DFT results

formula, space group, system, method, remark, result
monoclinic HfO₂, P2₁/c, "In_Hf, charge 0, spin 1/2, about C1 symmetry, nucleus: Hf with 7 O at 2.05 to 2.25 Å, 2.11 Å from the atom with the most spin", PBEsol on HSE06 geometries, "a lower, rearranged state exists", net spin on the atom (in its Voronoi cell) -0.006 electrons
adsorbed cyclo[CH₂CH₂CH₂CH₂CH] on the Al-terminated Al₃Ta(110) surface, -, -, RPBE//rev-vdW-DF2, the same calculation in rev-vdW-DF2 missed its lab check, formation energy (against CH4(g) and H2(g)) 4.93 eV
amorphous SiO2 with 4.1 OH per nm², -, "reaction [CO2]H* + RuO4 → [CO2]ORuO2(OH)* at a full inhibitor layer of HCOOH (bound by HCOOH + OH* → CHO2* + H2O; 4.1 per nm²), less one molecule per cell,, 1.45 nm² cell, gas at 10 Pa", transition-state theory on optB88-vdW//r2SCAN+rVV10, not checked against measurements; one patch of a glass that a learned potential made; the reference layer relaxed to a lower form; the slab has a lower form; with estimated vibrations, "log10 of the net rate per site in s⁻¹, ignoring competing reactions (150 °C) -0.6; log10 of the net rate per site in s⁻¹, ignoring competing reactions (250 °C) -0.4; log10 of the net rate per site in s⁻¹, ignoring competing reactions (350 °C) -0.4"
bare Ru(0001), -, "HfCl4 adsorbed on a full inhibitor layer of methanethiol (bound by MeSH → CH3S* + ½ H2; 6.3 per nm²), less one molecule per cell,, 1.57 nm² cell", transition-state theory on rev-vdW-DF2//r2SCAN+rVV10, not checked against measurements; with estimated vibrations, Arrhenius activation energy of molecular desorption (250 °C) 1.39 eV; log10 of the rate constant of molecular desorption in s⁻¹ (150 °C) 1.0; log10 of the rate constant of molecular desorption in s⁻¹ (250 °C) 4.2; log10 of the rate constant of molecular desorption in s⁻¹ (350 °C) 6.3
"GaN(10-10), with one OH on each top Ga and one H on each top N", -, "band of the bend of NH bonded to three Ga (the lower in wavenumber of 2 such; 2 modes per cell), 1.0 nm² cell", DFT-PBEsol, -, harmonic wavenumber (intensity-weighted mean) 937 cm-1
Re₂Al, I4/mmm, "Alᵢ, Re-site Al-Re dumbbell, lowest-energy of those found", r2SCAN + dilute-defect thermodynamics, not checked against measurements, effective (Arrhenius) formation energy at 300 °C (stoichiometric crystal) 7.69 eV; effective (Arrhenius) formation energy at 300 °C (0.2 at.% excess Al) 6.77 eV; effective (Arrhenius) formation energy at 300 °C (0.2 at.% excess Re) 8.62 eV
the gas-phase ion-pair formation e⁻ + NiPr → CH3CHN⁺ (rearranged) + CH3⁻ + e⁻, -, parent molecule: isopropylnitrene, PBE0-D3(BJ)//ωB97X-D3(BJ), not checked against measurements, thermochemical threshold energy at 0 K 7.56 eV
Si, -, "S_Si-Cᵢ complex, charge +1, spin 1/2, about Cs symmetry, nucleus: C with 1 S at 1.74 Å and 2 Si at 1.89 Å, part of the defect and with the most spin", PBEsol on HSE06 geometries, another electronic state than HSE06's, isotropic ¹³C hyperfine coupling a 9.55 MHz; axial ¹³C hyperfine coupling b (A∥ = a + 2b) 9.14 MHz; net spin on the atom (in its Voronoi cell) 0.100 electrons
dissociation step *CH₃CH → *CH₃ + *CH on the (111) facet of Cu, -, -, harmonic transition-state theory on optB88-vdW//rev-vdW-DF2, the same calculation in rev-vdW-DF2 missed its lab check on barriers, "log10 of the forward rate constant in s⁻¹ (200 °C) -1.1; log10 of the forward rate constant in s⁻¹ (300 °C) 1.3; log10 of the forward rate constant in s⁻¹ (400 °C) 3.0; log10 of the backward rate constant in s⁻¹ (300 °C, per site at unit coverages) 8.1"
elementary step SiCl₂F₂* → SiCl₂F* + F* on the Ni-terminated (100) surface of δ-Ni₂Si (axes b < a < c), -, -, RPBE//rev-vdW-DF2, "the path may rise further; only an estimate, as no saddle converged; further bonds break past the saddle; the reactant is unbound in this method, so this means little", activation barrier from the adsorbed reactant 0.18 eV
BH2 adsorbed on Ni(111), -, -, r2SCAN+rVV10//rev-vdW-DF2, the same calculation in rev-vdW-DF2 missed its lab check, formation energy (against BH3(g) and H2(g)) -1.86 eV
the reaction HCOOH* → HCO* + OH* on Mo(110) precovered with 2.7 CH2CHCH2 per nm², -, 1.12 nm² cell, harmonic transition-state theory on r2SCAN+rVV10//rev-vdW-DF2, "the same calculation in rev-vdW-DF2 missed its lab check on clean surfaces' barriers; may be too fast, as any rise to the separated fragments isn't counted", "log10 of the backward rate constant in s⁻¹ (300 °C, per site at unit coverages) -4.2"
"In-doped layered hexagonal GaN (25% of cation sites, layers held flat)", -, "σ = 0, single SQS configuration, Ga₃₆In₁₂N₄₈", r2SCAN+rVV10, not checked against measurements, lattice constant a 3.403 Å; lattice constant c 4.794 Å
gas-phase abstraction Pt(MeCp)(CH3)3 + H → Pt(MeCp)(CH2)(CH3)2 + H2, -, -, ωB97X-D3(BJ), -, C-H distance (reacting bond in the first reactant) 1.10 Å; C-H Mayer bond order (reacting bond in the first reactant) 0.96; Hirshfeld charge on the Pt in the first reactant 0.49 e; Hirshfeld charge on the C at the reaction site in the first reactant -0.22 e
M-phase (P21/c) ZrO₂ (011) film with 8 layers of metal ions and vacuum on both sides, -, 3 HCl adsorbed on each surface per 38 Å² cell, LDA on r2SCAN+rVV10 geometries, not checked against measurements, "surface energy (mean of both faces, relative to the crystal and free HCl at 0 K) -0.60 J/m²; energy relative to the bulk monoclinic (P21/c) phase and free HCl at 0 K -176.8 meV per cation; energy change from the bare film (per HCl taken up, negative if favorable) -1.805 eV"
gaseous IrO4⁻, -, "triplet, anion of: iridium tetroxide", ωB97X-D3(BJ), -, Ir-O distance (center to ligand) 1.750 Å; smallest O-Ir-O angle 109 degrees; largest O-Ir-O angle 110 degrees